With rVV10, we obtain for a neutral Sb vacancy (site 3 of 4) in SnGeSb4Te8 in Pm (28-atom cell, from the pure elements) a formation enthalpy of 1.20 eV.

With DFT (PBEsol), we obtain for the neutral nickel vacancy (V_{Ni}) in orthorhombic NiPdPtSc in Pmmm (32-atom cell, from the pure elements) a formation enthalpy of 1.37 eV.

Calculations on a neutral native nitrogen interstitial (Nᵢ) in trigonal HfMoN₄Zr₂ in P3m1 (32-atom cell, from the pure elements) with r2SCAN+SOC (remark: doubtful: it includes the strain energy of another functional's geometry) yield a formation enthalpy of 1.78 eV.

With HSE06 hybrid DFT, we obtain for the neutral tin vacancy (V_{Sn}) in monoclinic AgInSn in P2/m (24-atom cell, from the pure elements) (remark: doubtful: it includes the strain energy of another functional's geometry) a formation enthalpy of 0.53 eV.

With HSE06 hybrid DFT, we obtain for the neutral vanadium vacancy (Vac_{V}) (14-fold site) in rhombohedral V₈W₅ in R3̄m (52-atom cell, V-rich) (remark: doubtful: it includes the strain energy of another functional's geometry) a formation enthalpy of 3.17 eV.

Calculations on a neutral gallium-on-indium antisite defect (Ga_{In}) (site 2 of 5) in triclinic As₄Ga₃In₅Sb₄ in P1 (32-atom cell, from the pure elements) with WC (remark: doubtful: it includes the strain energy of another functional's geometry) yield a formation enthalpy of -0.21 eV.

Calculations on a neutral Sc vacancy (3-fold site) in Sc6InS4 in P21/m (44-atom cell, from the pure elements) with DFT-LDA (remark: doubtful: it includes the strain energy of another functional's geometry) yield a formation enthalpy of 2.32 eV.

Calculations on the neutral palladium vacancy (V_{Pd}) in rhombohedral AlBaPdSr in R3m (28-atom cell, from the pure elements) with r2SCAN+SOC (remark: doubtful: it includes the strain energy of another functional's geometry) yield a formation enthalpy of 2.20 eV.

With DFT (PBEsol), we obtain for a neutral Pd vacancy (5-fold site) in La2Pd3Zn4Al in P-4m2 (30-atom cell, from the pure elements) a formation enthalpy of 1.67 eV.

Calculations on the neutral boron vacancy (V_{B}) in orthorhombic B₂LaOs₂ in Fddd (30-atom cell, from the pure elements) with DFT (PBEsol) yield a formation enthalpy of 3.12 eV.

Calculations on a neutral silver-on-indium antisite defect (Ag_{In}) (next to 3 Ag and 6 In) in trigonal Ag₃Au₃In₂ in P3m1 (32-atom cell, from the pure elements) with optB88-vdW (remark: doubtful: it includes the strain energy of another functional's geometry) yield a formation enthalpy of -0.63 eV.

With DFT (PBEsol), we obtain for a neutral Sb vacancy (site 1 of 5) in In6AsSb5 in P4mm (24-atom cell, from the pure elements) a formation enthalpy of 0.72 eV.

Calculations on the neutral copper vacancy (V_{Cu}) in chalcocyanite (CuO₄S) (48-atom cell, from the pure elements) with r2SCAN+D3(BJ)-ATM (remark: not the ground state; doubtful: it includes the strain energy of another functional's geometry) yield a formation enthalpy of 3.79 eV.

Calculations on the neutral cesium vacancy (V_{Cs}) in orthorhombic CsCuSe₃Zr in Cmcm (36-atom cell, from the pure elements) with vdW-DF2 (remark: doubtful: it includes the strain energy of another functional's geometry) yield a formation enthalpy of 2.42 eV.

Calculations on a neutral gallium-on-nitrogen antisite defect (Ga_{N}) in tetragonal GaNScY₂ in P4/mmm (30-atom cell, from the pure elements) with r2SCAN meta-GGA yield a formation enthalpy of 7.06 eV.

With r2SCAN+D3(BJ), we obtain for a neutral Be vacancy in K4BeAs2 in R-3m (49-atom cell, from the pure elements) (remark: doubtful: it includes the strain energy of another functional's geometry) a formation enthalpy of 1.40 eV.

With HSE06 hybrid DFT, we obtain for the neutral niobium vacancy (V_{Nb}) (site 2 of 2) in hexagonal AlC₂GeNb₄ in P6̄m2 (32-atom cell, from the pure elements) (remark: doubtful: it includes the strain energy of another functional's geometry) a formation enthalpy of 4.49 eV.

With r2SCAN+D3(BJ), we obtain for a neutral In vacancy (site 2 of 6) in In6SSe8 in Cm (45-atom cell, from the pure elements) (remark: doubtful: the cells may differ in a second way, such as a distortion that only some of them made, so their differences needn't come from the stated change) a formation enthalpy of 3.91 eV.

With r2SCAN meta-GGA, we obtain for the neutral cobalt vacancy (V_{Co}) (next to 6 Co, 3 Ni and 3 Pd) in hexagonal Co₃Ni₂Pd in P6̄m2 (54-atom cell, from the pure elements) a formation enthalpy of 1.56 eV.

Calculations on a neutral cobalt-on-nickel antisite defect (Co_{Ni}) in tetragonal Co₂NiRh in P4mm (32-atom cell, from the pure elements) with r2SCAN meta-GGA yield a formation enthalpy of -0.06 eV.

Calculations on a neutral Rh vacancy in SrMg2Rh in R3m (32-atom cell, from the pure elements) with DFT (PBEsol) yield a formation enthalpy of 1.03 eV.

Calculations on the neutral cesium vacancy (V_{Cs}) in orthorhombic CsTe₅TiU in Pmma (32-atom cell, from the pure elements) with MACE-MPA-0 (machine-learned potential) yield a formation enthalpy of 2.35 eV.

With HSE06 hybrid DFT, we obtain for a neutral Sn vacancy in InGa2Sn in P4/nmm (32-atom cell, from the pure elements) (remark: doubtful: it includes the strain energy of another functional's geometry) a formation enthalpy of -0.06 eV.

With HSE06 hybrid DFT, we obtain for the neutral indium vacancy (V_{In}) (site 4 of 7) in monoclinic As₅In₇Sb₂ in Cm (42-atom cell, from the pure elements) (remark: doubtful: it includes the strain energy of another functional's geometry) a formation enthalpy of 2.67 eV.